Relaxed structures from a DFT study of interstitial H in a stack of monoclinic HfO2(010) between TiN(001) electrodes with 7.5 more O per nm²

They can include metastable forms and reference structures, such as a clean host or a free molecule. Learned potentials proposed many of the starting structures, and made any amorphous part.

A periodic cell (HHf56N60O128Ti60), relaxed in r2SCAN:
305
Lattice="10.59 0 0 3.6134 10.0883 0 0.1705 -0.6816 30.7804" pbc="T T T"
Ti 1.577 4.235 0.021
Ti 3.886 5.977 0.023
Ti 12.755 8.489 0.039
Ti 3.292 1.716 0.155
N 10.099 4.832 0.207
N 5.951 5.485 0.23
N 8.296 7.235 0.152
N 9.583 0.372 0.336
N 1.224 2.161 0.312
N 7.574 3.092 0.33
N 3.589 3.854 0.291
N 12.441 6.374 0.263
N 4.261 7.975 0.34
N 10.709 8.888 0.254
N 6.586 9.702 0.342
N 5.307 1.428 0.353
Ti 10.025 4.714 2.124
Ti 8.331 7.225 2.105
Ti 7.692 3.014 2.226
Ti 9.455 0.493 2.296
N 7.395 0.913 2.255
Ti 5.344 1.333 2.33
N 3.267 1.741 2.342
Ti 1.18 2.164 2.312
N 12.092 4.278 2.266
N 8.028 5.141 2.278
Ti 5.998 5.551 2.264
N 3.905 5.948 2.317
Ti 12.402 6.378 2.301
N 12.746 8.466 2.323
Ti 10.667 8.906 2.262
Ti 6.602 9.676 2.321
N 0.929 0.043 2.359
N 9.738 2.61 2.39
N 5.642 3.442 2.397
Ti 3.618 3.859 2.352
N 10.362 6.798 2.376
N 6.301 7.618 2.37
Ti 4.247 8.042 2.364
N 8.644 9.302 2.364
N 3.502 3.8 4.385
Ti 12.077 4.286 4.435
N 10.058 4.699 4.44
N 6.049 5.574 4.381
Ti 0.902 0.08 4.483
N 9.441 0.491 4.459
Ti 7.39 0.906 4.469
N 5.34 1.333 4.484
Ti 3.279 1.743 4.455
N 1.205 2.174 4.452
Ti 9.735 2.621 4.456
N 7.695 3.023 4.487
Ti 5.65 3.469 4.504
Ti 8.037 5.112 4.487
Ti 3.917 5.928 4.494
N 12.426 6.378 4.47
Ti 10.35 6.8 4.457
N 8.341 7.208 4.484
Ti 6.322 7.612 4.505
N 4.216 8.043 4.48
Ti 12.721 8.467 4.452
N 10.69 8.883 4.46
Ti 8.663 9.279 4.482
N 6.592 9.727 4.48
H 4.768 4.716 5.54
N 12.093 4.307 6.549
N 0.921 0.075 6.596
Ti 9.434 0.488 6.61
N 3.267 1.769 6.579
Ti 1.21 2.22 6.608
N 9.756 2.608 6.58
Ti 3.58 3.884 6.573
N 8.039 5.096 6.558
Ti 5.964 5.515 6.629
Ti 4.179 8.054 6.592
N 12.745 8.469 6.559
N 8.647 9.292 6.556
Ti 6.622 9.73 6.63
N 7.387 0.901 6.688
Ti 5.324 1.321 6.667
Ti 7.731 2.994 6.705
N 5.702 3.359 6.692
N 3.836 6.039 6.723
Ti 12.398 6.377 6.694
N 10.366 6.765 6.65
N 6.286 7.625 6.669
Ti 10.692 8.895 6.712
Ti 8.363 7.186 6.803
Ti 10.068 4.677 6.858
N 9.472 0.399 8.593
N 5.199 1.428 8.62
N 1.223 2.204 8.593
N 3.537 3.923 8.599
N 10.801 8.823 8.62
N 6.581 9.739 8.622
N 7.696 3.007 8.703
N 5.958 5.526 8.677
N 12.418 6.439 8.714
N 8.292 7.074 8.727
N 4.207 8.07 8.659
Ti 0.896 0.098 8.784
N 10.1 4.666 8.788
Ti 5.639 3.414 8.903
Ti 3.907 5.944 8.889
Ti 6.227 7.664 8.917
Ti 7.472 0.84 9.043
Ti 3.165 1.935 9.166
Ti 10.37 6.896 9.306
Ti 12.801 8.408 9.277
Ti 9.681 2.605 9.513
Ti 12.143 4.14 9.481
Ti 7.989 5.095 9.591
Ti 8.331 9.818 9.697
O 1.055 0.389 10.53
O 6.423 0.35 10.507
O 8.64 1.287 10.62
O 2.731 3.037 10.68
O 5.561 3.303 10.688
O 3.739 0.823 10.787
O 10.895 3.089 10.825
O 3.927 5.882 10.838
O 11.314 7.823 10.819
O 6.056 7.938 10.816
O 9.328 6.178 10.87
O 8.616 3.733 10.991
O 11.972 5.298 11.012
O 13.639 8.421 11.024
O 6.903 5.528 11.075
O 8.55 8.593 11.121
Hf 4.813 9.115 11.937
Hf 10.272 4.717 11.985
Hf 5.161 4.771 11.994
Hf 12.868 6.807 12.133
Hf 10.263 9.154 12.062
Hf 7.59 7.063 12.209
Hf 2.996 1.942 12.377
Hf 8.317 2.108 12.403
O 6.815 0.852 13.049
O 1.49 0.762 13.062
O 4.436 3.259 13.278
O 11.372 5.879 13.319
O 6.102 5.969 13.325
O 9.746 3.289 13.433
O 3.481 5.677 13.442
O 11.674 8.348 13.402
O 6.36 8.426 13.396
O 1.842 3.226 13.519
O 7.078 3.342 13.49
O 8.748 5.733 13.466
O 3.684 8.219 13.451
O 9.032 8.274 13.509
O 9.403 0.819 13.618
O 4.129 0.803 13.68
Hf 11.034 1.93 14.428
Hf 5.717 1.961 14.419
Hf 4.928 7.001 14.56
Hf 10.245 6.965 14.561
Hf 3.07 4.193 14.885
Hf 8.364 4.221 14.917
Hf 7.602 9.264 14.902
Hf 12.895 9.254 14.87
O 0.389 0.221 15.581
O 5.695 0.246 15.592
O 4.723 5.299 15.673
O 10.005 5.304 15.709
O 1.652 2.823 16.001
O 4.303 2.825 15.952
O 6.952 2.84 15.981
O 9.6 2.824 15.992
O 3.494 7.875 16.045
O 6.156 7.902 15.969
O 11.459 7.9 15.966
O 8.795 7.878 16.061
O 8.333 0.25 16.334
O 7.393 5.345 16.285
O 12.692 5.328 16.262
O 3.034 0.25 16.355
Hf 5.74 4.223 17.052
Hf 11.036 4.206 17.061
Hf 4.923 9.279 17.067
Hf 10.225 9.28 17.057
Hf 3.05 1.962 17.48
Hf 8.348 1.956 17.481
Hf 7.522 7.009 17.509
Hf 12.812 6.996 17.499
O 1.335 0.905 18.172
O 6.633 0.902 18.175
O 5.817 5.933 18.207
O 11.119 5.927 18.207
O 4.479 3.34 18.508
O 9.774 3.338 18.526
O 1.835 3.352 18.613
O 7.13 3.354 18.607
O 3.66 8.39 18.555
O 6.308 8.396 18.601
O 8.958 8.398 18.558
O 11.606 8.388 18.602
O 3.172 5.926 18.933
O 8.466 5.93 18.936
O 3.977 0.903 18.966
O 9.274 0.893 18.962
Hf 5.702 1.96 19.642
Hf 10.993 1.955 19.647
Hf 4.878 7.004 19.647
Hf 10.175 7.004 19.646
Hf 3.109 4.218 20.079
Hf 8.402 4.217 20.08
Hf 7.583 9.267 20.078
Hf 12.875 9.262 20.083
O 0.397 0.231 20.76
O 5.689 0.241 20.766
O 4.815 5.296 20.794
O 10.11 5.292 20.791
O 1.679 2.826 21.125
O 6.97 2.833 21.126
O 6.152 7.869 21.114
O 11.446 7.868 21.122
O 4.326 2.832 21.172
O 9.618 2.824 21.169
O 3.507 7.882 21.219
O 8.803 7.883 21.201
O 7.457 5.294 21.52
O 12.759 5.289 21.52
O 3.038 0.228 21.554
O 8.331 0.23 21.553
Hf 5.764 4.226 22.226
Hf 11.055 4.213 22.216
Hf 4.936 9.259 22.245
Hf 10.228 9.265 22.245
Hf 3.063 1.943 22.658
Hf 8.352 1.941 22.667
Hf 7.541 7.016 22.665
Hf 12.835 7 22.674
O 1.339 0.883 23.371
O 6.63 0.883 23.393
O 11.185 5.877 23.443
O 5.886 5.893 23.466
O 4.492 3.347 23.681
O 9.781 3.344 23.666
O 6.334 8.398 23.725
O 8.977 8.397 23.735
O 1.831 3.319 23.756
O 7.118 3.32 23.761
O 3.683 8.397 23.775
O 11.624 8.382 23.751
O 8.575 5.918 24.016
O 3.986 0.912 24.144
O 9.266 0.888 24.137
O 3.265 5.923 24.052
Hf 10.974 1.956 24.823
Hf 4.916 7.029 24.84
Hf 10.214 7.001 24.812
Hf 5.682 1.966 24.854
Hf 3.058 4.221 25.162
Hf 8.333 4.257 25.163
Hf 7.544 9.291 25.296
Hf 12.858 9.264 25.31
O 10.836 0.33 26.044
O 5.562 0.315 26.109
O 9.541 2.947 26.22
O 11.501 7.876 26.246
O 6.147 7.994 26.206
O 1.626 2.794 26.328
O 6.899 2.874 26.328
O 4.303 3.005 26.273
O 4.498 5.548 26.288
O 9.824 5.489 26.261
O 8.832 7.934 26.295
O 12.466 5.25 26.393
O 7.2 5.343 26.399
O 3.55 7.967 26.447
O 8.149 0.281 26.686
O 2.884 0.372 26.659
Hf 10.257 9.114 27.329
Hf 4.993 9.278 27.348
Hf 10.982 4.155 27.517
Hf 5.708 4.408 27.583
Hf 8.31 2.07 27.671
Hf 2.806 6.46 27.719
Hf 8.296 6.503 27.736
Hf 3.17 2.109 27.783
O 10.027 2.621 28.608
O 11.664 5.693 28.646
O 4.928 2.81 28.706
O 6.594 5.92 28.707
O 9.952 7.483 28.738
O 9.237 5.041 28.85
O 0.616 0.295 28.937
O 1.927 3.285 28.903
O 7.255 3.403 28.91
O 4.038 5.349 28.89
O 7.671 8.128 28.899
O 12.997 7.92 29.04
O 5.245 8.175 29.042
O 6.311 -0.166 29.114
O 3.307 0.747 29.188
O 8.52 0.791 29.234
Ti 10.234 1.39 30.031
Ti 10.574 6.131 30.13
Ti 6.425 7.069 30.244
Ti 8.879 8.601 30.218
Ti 8.198 4.343 30.422
Ti 5.764 2.83 30.456
Ti 4.81 9.278 30.553
Ti 7.47 0.288 30.694

A periodic cell (HHf56N60O128Ti60), relaxed in r2SCAN:
305
Lattice="10.59 0 0 3.6134 10.0883 0 0.1705 -0.6816 30.7804" pbc="T T T"
Ti 1.582 4.237 0.022
Ti 3.895 5.959 0.044
Ti 12.766 8.485 0.037
Ti 3.303 1.732 0.16
N 10.099 4.827 0.21
N 5.963 5.478 0.236
N 8.299 7.23 0.154
N 9.591 0.369 0.336
N 5.316 1.434 0.349
N 1.23 2.166 0.318
N 7.598 3.087 0.327
N 3.599 3.849 0.288
N 12.446 6.37 0.26
N 4.274 7.976 0.342
N 10.721 8.887 0.25
N 6.59 9.695 0.347
Ti 10.037 4.715 2.136
Ti 8.339 7.225 2.127
Ti 7.707 3.009 2.221
Ti 9.465 0.488 2.301
N 7.404 0.91 2.255
Ti 5.358 1.324 2.321
N 3.275 1.734 2.346
Ti 1.183 2.167 2.311
N 12.104 4.276 2.273
N 8.032 5.128 2.305
Ti 5.992 5.527 2.27
N 3.907 5.945 2.301
Ti 12.413 6.383 2.3
N 12.76 8.461 2.325
Ti 10.678 8.901 2.257
Ti 6.608 9.683 2.312
N 0.94 0.042 2.366
N 9.749 2.606 2.389
N 5.647 3.433 2.379
Ti 3.617 3.853 2.364
N 10.376 6.795 2.357
N 6.299 7.615 2.404
Ti 4.262 8.029 2.36
N 8.651 9.31 2.354
Ti 12.085 4.279 4.433
N 10.062 4.699 4.448
N 5.926 5.466 4.385
Ti 10.363 6.798 4.449
N 8.4 7.241 4.365
Ti 0.913 0.073 4.487
N 9.451 0.487 4.459
Ti 7.402 0.894 4.47
N 5.343 1.328 4.475
Ti 3.287 1.768 4.456
N 1.219 2.175 4.457
Ti 9.742 2.614 4.461
N 7.71 3.023 4.486
Ti 5.678 3.442 4.484
N 3.586 3.852 4.461
Ti 8.037 5.123 4.484
Ti 3.909 5.935 4.464
N 12.428 6.372 4.462
Ti 6.34 7.571 4.541
N 4.236 8.049 4.483
Ti 12.722 8.476 4.453
N 10.698 8.884 4.456
Ti 8.67 9.27 4.471
N 6.595 9.72 4.489
H 7.164 6.422 5.604
N 0.923 0.078 6.599
Ti 9.43 0.476 6.606
N 3.269 1.771 6.573
Ti 1.212 2.219 6.622
N 9.762 2.598 6.581
N 5.66 3.438 6.611
Ti 3.566 3.871 6.567
N 12.107 4.296 6.556
Ti 6.018 5.55 6.615
N 3.905 5.965 6.633
N 10.375 6.75 6.648
Ti 4.194 8.052 6.602
N 12.752 8.456 6.553
N 8.646 9.303 6.55
N 7.387 0.898 6.686
Ti 5.333 1.313 6.657
Ti 7.746 3.007 6.711
N 8.097 5.019 6.657
Ti 12.41 6.371 6.674
Ti 10.692 8.881 6.705
Ti 6.629 9.742 6.66
Ti 8.353 7.165 6.805
N 6.232 7.732 6.779
Ti 10.081 4.67 6.862
N 9.47 0.39 8.594
N 5.197 1.448 8.602
N 1.223 2.21 8.601
N 3.545 3.928 8.601
N 10.811 8.808 8.608
N 6.579 9.776 8.642
N 7.685 2.996 8.699
N 5.959 5.531 8.677
N 12.44 6.418 8.702
N 8.305 7.073 8.729
N 4.192 8.064 8.662
Ti 0.89 0.106 8.795
N 10.114 4.665 8.805
Ti 5.635 3.428 8.901
Ti 3.919 5.934 8.898
Ti 6.224 7.661 8.902
Ti 7.484 0.842 9.034
Ti 3.166 1.95 9.175
Ti 10.364 6.888 9.304
Ti 12.8 8.395 9.274
Ti 9.689 2.618 9.527
Ti 12.147 4.162 9.484
Ti 7.993 5.097 9.58
Ti 8.326 9.836 9.699
O 6.43 0.347 10.49
O 1.053 0.397 10.54
O 8.642 1.293 10.62
O 2.729 3.053 10.685
O 5.561 3.307 10.677
O 3.755 0.85 10.794
O 10.896 3.089 10.84
O 3.929 5.877 10.827
O 11.312 7.822 10.812
O 6.048 7.946 10.829
O 9.322 6.185 10.874
O 8.614 3.737 10.986
O 11.968 5.307 11.017
O 13.634 8.42 11.025
O 6.9 5.529 11.07
O 8.542 8.604 11.113
Hf 4.807 9.116 11.941
Hf 10.265 4.723 11.989
Hf 5.162 4.771 11.995
Hf 12.86 6.816 12.142
Hf 10.259 9.156 12.055
Hf 7.577 7.07 12.199
Hf 2.983 1.949 12.381
Hf 8.313 2.11 12.401
O 6.806 0.854 13.04
O 1.482 0.765 13.069
O 4.43 3.26 13.275
O 11.366 5.882 13.324
O 6.098 5.972 13.323
O 9.738 3.292 13.433
O 3.478 5.677 13.436
O 6.351 8.428 13.404
O 11.668 8.351 13.398
O 1.832 3.233 13.523
O 7.07 3.345 13.485
O 8.741 5.735 13.465
O 3.675 8.218 13.455
O 9.025 8.278 13.502
O 9.394 0.821 13.62
O 4.119 0.808 13.683
Hf 11.025 1.933 14.432
Hf 5.709 1.962 14.416
Hf 4.924 7.004 14.561
Hf 10.233 6.968 14.56
Hf 3.065 4.197 14.886
Hf 8.356 4.224 14.915
Hf 7.594 9.267 14.902
Hf 12.888 9.256 14.872
O 0.379 0.224 15.585
O 5.69 0.248 15.589
O 4.717 5.301 15.673
O 9.996 5.307 15.71
O 1.645 2.825 16.003
O 4.296 2.827 15.951
O 6.945 2.842 15.978
O 9.592 2.827 15.992
O 3.488 7.876 16.046
O 6.149 7.904 15.972
O 11.452 7.903 15.964
O 8.788 7.88 16.059
O 8.325 0.252 16.334
O 7.385 5.347 16.284
O 12.685 5.331 16.261
O 3.027 0.252 16.355
Hf 5.734 4.224 17.051
Hf 11.029 4.208 17.061
Hf 4.916 9.28 17.068
Hf 10.218 9.282 17.057
Hf 3.044 1.964 17.48
Hf 8.342 1.958 17.481
Hf 7.515 7.011 17.509
Hf 12.806 6.998 17.5
O 1.331 0.905 18.174
O 6.627 0.903 18.175
O 5.812 5.934 18.208
O 11.114 5.929 18.207
O 4.473 3.34 18.507
O 9.768 3.339 18.527
O 1.829 3.353 18.613
O 7.124 3.355 18.605
O 3.654 8.39 18.555
O 6.302 8.396 18.602
O 8.952 8.398 18.557
O 11.6 8.39 18.6
O 3.167 5.927 18.931
O 8.461 5.931 18.935
O 3.972 0.903 18.965
O 9.269 0.893 18.96
Hf 5.695 1.96 19.642
Hf 10.987 1.956 19.647
Hf 4.872 7.004 19.647
Hf 10.169 7.005 19.646
Hf 3.103 4.219 20.079
Hf 8.396 4.219 20.08
Hf 7.578 9.268 20.078
Hf 12.869 9.263 20.083
O 0.389 0.232 20.762
O 5.682 0.242 20.766
O 4.808 5.297 20.795
O 10.104 5.293 20.791
O 1.673 2.827 21.125
O 6.964 2.834 21.125
O 6.145 7.87 21.114
O 11.44 7.869 21.12
O 4.32 2.833 21.172
O 9.612 2.825 21.169
O 3.501 7.883 21.219
O 8.796 7.884 21.2
O 7.45 5.295 21.519
O 12.753 5.289 21.518
O 3.031 0.229 21.553
O 8.323 0.232 21.551
Hf 5.759 4.226 22.226
Hf 11.049 4.213 22.216
Hf 4.93 9.26 22.245
Hf 10.222 9.266 22.244
Hf 3.058 1.943 22.658
Hf 8.347 1.941 22.668
Hf 7.535 7.016 22.665
Hf 12.831 6.998 22.674
O 1.335 0.882 23.373
O 6.626 0.882 23.394
O 11.18 5.876 23.442
O 5.881 5.892 23.466
O 4.488 3.346 23.681
O 9.777 3.344 23.666
O 6.329 8.398 23.725
O 8.972 8.397 23.735
O 11.619 8.381 23.747
O 1.826 3.319 23.756
O 7.113 3.32 23.761
O 3.679 8.396 23.775
O 8.568 5.918 24.016
O 3.981 0.912 24.145
O 9.263 0.887 24.135
O 3.26 5.921 24.052
Hf 10.97 1.956 24.824
Hf 4.911 7.028 24.84
Hf 10.208 7.001 24.809
Hf 5.677 1.966 24.855
Hf 3.054 4.218 25.164
Hf 8.328 4.256 25.163
Hf 7.538 9.291 25.297
Hf 12.853 9.262 25.308
O 10.828 0.33 26.047
O 5.553 0.315 26.111
O 9.539 2.948 26.22
O 11.492 7.879 26.24
O 6.139 7.994 26.206
O 1.624 2.794 26.327
O 6.898 2.873 26.327
O 4.3 3.005 26.276
O 4.497 5.546 26.29
O 9.822 5.489 26.26
O 8.825 7.932 26.295
O 7.197 5.342 26.402
O 12.466 5.251 26.395
O 3.543 7.963 26.448
O 8.141 0.282 26.68
O 2.878 0.37 26.663
Hf 10.252 9.114 27.327
Hf 4.985 9.278 27.349
Hf 10.983 4.156 27.518
Hf 5.705 4.405 27.587
Hf 8.311 2.067 27.669
Hf 2.817 6.449 27.725
Hf 8.3 6.5 27.736
Hf 3.17 2.104 27.788
O 10.028 2.618 28.607
O 11.668 5.693 28.647
O 4.933 2.801 28.706
O 6.601 5.914 28.712
O 9.954 7.481 28.74
O 9.244 5.037 28.847
O 0.622 0.3 28.942
O 1.929 3.285 28.904
O 7.258 3.4 28.91
O 4.049 5.341 28.893
O 7.675 8.126 28.899
O 13.014 7.916 29.04
O 5.253 8.176 29.042
O 6.317 -0.172 29.116
O 3.309 0.744 29.196
O 8.529 0.781 29.226
Ti 10.234 1.397 30.037
Ti 10.58 6.126 30.137
Ti 6.428 7.062 30.244
Ti 8.883 8.589 30.218
Ti 8.21 4.344 30.416
Ti 5.777 2.824 30.454
Ti 4.819 9.281 30.55
Ti 7.482 0.279 30.687

A periodic cell (HHf56N60O128Ti60), relaxed in r2SCAN:
305
Lattice="10.59 0 0 3.6134 10.0883 0 0.1705 -0.6816 30.7804" pbc="T T T"
Ti 1.582 4.236 0.033
Ti 3.901 5.968 0.046
Ti 12.785 8.486 0.041
Ti 3.316 1.727 0.167
N 10.095 4.86 0.211
N 5.959 5.484 0.241
N 8.298 7.221 0.152
N 9.588 0.37 0.336
N 1.229 2.164 0.315
N 7.617 3.106 0.265
N 3.612 3.849 0.291
N 12.449 6.377 0.264
N 4.275 7.98 0.339
N 10.717 8.902 0.252
N 6.606 9.697 0.343
N 5.334 1.443 0.364
Ti 7.757 3.062 2.053
Ti 8.328 7.226 2.124
Ti 10.062 4.74 2.161
Ti 9.457 0.487 2.307
N 7.418 0.933 2.278
N 3.29 1.74 2.349
Ti 1.198 2.156 2.311
N 12.11 4.283 2.264
N 8.034 5.129 2.304
Ti 5.987 5.528 2.283
N 3.912 5.952 2.307
Ti 12.427 6.39 2.303
N 12.76 8.461 2.325
Ti 10.674 8.883 2.277
Ti 6.617 9.682 2.318
N 0.948 0.043 2.356
Ti 5.382 1.345 2.352
N 9.746 2.621 2.395
N 5.689 3.441 2.424
Ti 3.605 3.862 2.364
N 10.371 6.803 2.369
N 6.308 7.617 2.382
Ti 4.267 8.044 2.367
N 8.654 9.307 2.367
H 7.099 2.569 3.882
Ti 12.12 4.268 4.434
Ti 0.902 0.087 4.488
N 9.457 0.483 4.468
Ti 7.424 0.73 4.515
N 5.365 1.341 4.5
Ti 3.262 1.762 4.46
N 1.221 2.175 4.459
Ti 9.814 2.596 4.457
N 7.731 3.036 4.55
Ti 5.522 3.552 4.537
N 3.558 3.864 4.478
N 10.056 4.694 4.456
Ti 8.053 5.196 4.49
N 5.98 5.541 4.482
Ti 3.905 5.947 4.475
N 12.424 6.375 4.472
Ti 10.376 6.825 4.466
N 8.344 7.203 4.485
Ti 6.307 7.592 4.516
N 4.231 8.051 4.481
Ti 12.748 8.47 4.46
N 10.697 8.851 4.479
Ti 8.653 9.248 4.488
N 6.603 9.732 4.488
N 0.932 0.062 6.604
Ti 9.44 0.469 6.612
Ti 5.326 1.321 6.642
N 3.263 1.761 6.585
Ti 1.21 2.207 6.624
N 9.743 2.604 6.576
N 5.648 3.438 6.632
Ti 3.536 3.876 6.595
N 12.09 4.296 6.573
N 8.039 5.088 6.557
Ti 5.98 5.534 6.642
N 3.895 5.962 6.647
Ti 4.195 8.044 6.587
N 12.76 8.445 6.567
N 8.65 9.295 6.563
Ti 6.628 9.725 6.646
N 7.39 0.898 6.696
Ti 12.413 6.368 6.688
N 10.378 6.755 6.668
N 6.296 7.632 6.682
Ti 10.7 8.866 6.713
Ti 7.746 3.005 6.758
Ti 10.082 4.681 6.835
Ti 8.363 7.184 6.806
N 9.476 0.374 8.599
N 5.19 1.443 8.611
N 1.21 2.201 8.602
N 3.539 3.924 8.614
N 10.814 8.816 8.625
N 6.584 9.742 8.631
N 7.678 3.015 8.695
N 5.956 5.53 8.695
N 12.439 6.415 8.712
N 8.3 7.061 8.731
N 4.213 8.046 8.656
Ti 0.895 0.085 8.787
N 10.102 4.66 8.791
Ti 5.615 3.417 8.91
Ti 3.918 5.939 8.914
Ti 6.232 7.653 8.918
Ti 7.487 0.811 9.034
Ti 3.159 1.93 9.175
Ti 10.37 6.878 9.304
Ti 12.805 8.393 9.275
Ti 9.701 2.614 9.519
Ti 12.147 4.152 9.478
Ti 7.989 5.097 9.597
Ti 8.333 9.827 9.692
O 6.431 0.348 10.5
O 1.062 0.384 10.534
O 8.643 1.297 10.613
O 2.725 3.037 10.684
O 5.559 3.303 10.69
O 3.746 0.829 10.792
O 10.896 3.084 10.835
O 3.934 5.875 10.841
O 11.314 7.815 10.819
O 6.054 7.932 10.822
O 9.329 6.178 10.873
O 8.618 3.735 10.988
O 11.972 5.297 11.017
O 13.64 8.415 11.022
O 6.906 5.524 11.086
O 8.546 8.595 11.115
Hf 4.812 9.112 11.94
Hf 10.27 4.718 11.99
Hf 5.168 4.766 12.009
Hf 12.863 6.81 12.141
Hf 10.26 9.151 12.056
Hf 7.586 7.068 12.209
Hf 2.989 1.941 12.378
Hf 8.312 2.106 12.397
O 6.811 0.849 13.047
O 1.485 0.76 13.067
O 4.43 3.255 13.281
O 11.371 5.876 13.326
O 6.104 5.97 13.336
O 9.739 3.287 13.432
O 3.481 5.673 13.44
O 11.671 8.346 13.4
O 6.355 8.426 13.399
O 1.834 3.226 13.52
O 7.07 3.344 13.482
O 8.747 5.731 13.464
O 3.678 8.215 13.452
O 9.028 8.273 13.507
O 9.398 0.816 13.614
O 4.125 0.802 13.681
Hf 11.027 1.929 14.429
Hf 5.712 1.957 14.417
Hf 4.922 7.001 14.564
Hf 10.239 6.964 14.562
Hf 3.064 4.192 14.887
Hf 8.356 4.221 14.914
Hf 7.596 9.265 14.903
Hf 12.889 9.255 14.87
O 0.38 0.222 15.583
O 5.689 0.246 15.593
O 4.714 5.3 15.677
O 9.996 5.304 15.71
O 1.645 2.823 16.002
O 4.297 2.825 15.952
O 6.946 2.84 15.976
O 9.593 2.825 15.991
O 3.488 7.876 16.046
O 6.15 7.903 15.97
O 11.453 7.901 15.965
O 8.789 7.877 16.059
O 8.325 0.251 16.331
O 7.385 5.345 16.282
O 12.683 5.329 16.259
O 3.026 0.252 16.353
Hf 5.735 4.223 17.051
Hf 11.029 4.206 17.06
Hf 4.917 9.279 17.067
Hf 10.219 9.28 17.057
Hf 3.045 1.962 17.48
Hf 8.343 1.956 17.48
Hf 7.516 7.008 17.509
Hf 12.807 6.996 17.499
O 1.332 0.904 18.174
O 6.629 0.901 18.175
O 5.814 5.932 18.208
O 11.115 5.927 18.207
O 4.474 3.34 18.507
O 9.769 3.338 18.525
O 1.83 3.352 18.612
O 7.125 3.353 18.603
O 3.655 8.389 18.554
O 6.303 8.395 18.6
O 8.953 8.397 18.557
O 11.601 8.388 18.599
O 3.168 5.925 18.929
O 8.462 5.929 18.933
O 3.973 0.902 18.963
O 9.271 0.892 18.957
Hf 5.696 1.96 19.641
Hf 10.988 1.955 19.646
Hf 4.872 7.003 19.645
Hf 10.17 7.004 19.645
Hf 3.104 4.219 20.077
Hf 8.396 4.218 20.078
Hf 7.578 9.267 20.077
Hf 12.869 9.262 20.082
O 0.388 0.233 20.761
O 5.681 0.242 20.766
O 4.808 5.297 20.794
O 10.104 5.292 20.79
O 1.673 2.826 21.124
O 6.965 2.834 21.123
O 6.145 7.87 21.112
O 11.441 7.868 21.119
O 4.321 2.833 21.17
O 9.613 2.825 21.168
O 3.502 7.883 21.217
O 8.797 7.884 21.198
O 8.323 0.233 21.548
O 7.45 5.296 21.515
O 12.753 5.289 21.516
O 3.031 0.23 21.551
Hf 5.759 4.226 22.224
Hf 11.05 4.213 22.214
Hf 4.93 9.26 22.243
Hf 10.223 9.266 22.242
Hf 3.058 1.944 22.656
Hf 8.347 1.942 22.665
Hf 7.536 7.017 22.662
Hf 12.831 6.999 22.672
O 1.336 0.882 23.372
O 6.627 0.882 23.393
O 11.181 5.876 23.44
O 5.881 5.893 23.464
O 4.489 3.347 23.68
O 9.777 3.344 23.665
O 6.329 8.399 23.723
O 8.971 8.399 23.732
O 11.62 8.382 23.744
O 1.826 3.319 23.755
O 7.114 3.322 23.756
O 3.678 8.397 23.773
O 3.261 5.922 24.049
O 8.57 5.918 24.011
O 3.98 0.913 24.142
O 9.264 0.888 24.131
Hf 10.97 1.956 24.822
Hf 4.91 7.029 24.836
Hf 10.209 7.001 24.805
Hf 5.677 1.968 24.852
Hf 3.054 4.22 25.162
Hf 8.33 4.257 25.16
Hf 7.536 9.294 25.294
Hf 12.852 9.264 25.306
O 10.825 0.331 26.046
O 5.55 0.319 26.11
O 9.54 2.95 26.22
O 11.491 7.881 26.237
O 6.14 7.994 26.204
O 1.622 2.794 26.326
O 6.898 2.876 26.318
O 4.299 3.006 26.275
O 4.498 5.549 26.286
O 9.824 5.491 26.254
O 8.826 7.937 26.288
O 7.197 5.348 26.395
O 12.468 5.251 26.395
O 3.542 7.965 26.445
O 8.135 0.286 26.672
O 2.875 0.37 26.663
Hf 10.251 9.115 27.321
Hf 4.984 9.275 27.346
Hf 10.987 4.156 27.517
Hf 5.71 4.411 27.581
Hf 8.308 2.071 27.668
Hf 2.821 6.449 27.725
Hf 8.299 6.51 27.727
Hf 3.166 2.105 27.786
O 10.022 2.622 28.612
O 11.675 5.695 28.645
O 4.933 2.804 28.699
O 6.61 5.914 28.715
O 9.953 7.483 28.737
O 9.253 5.048 28.831
O 0.627 0.303 28.937
O 1.928 3.285 28.905
O 7.258 3.422 28.885
O 4.056 5.345 28.893
O 7.67 8.129 28.89
O 13.015 7.915 29.042
O 5.249 8.179 29.041
O 6.302 -0.176 29.113
O 3.322 0.752 29.198
O 8.524 0.768 29.216
Ti 10.234 1.387 30.03
Ti 10.602 6.133 30.14
Ti 6.414 7.072 30.246
Ti 8.865 8.584 30.218
Ti 5.761 2.837 30.435
Ti 8.227 4.405 30.384
Ti 4.824 9.291 30.558
Ti 7.477 0.218 30.664
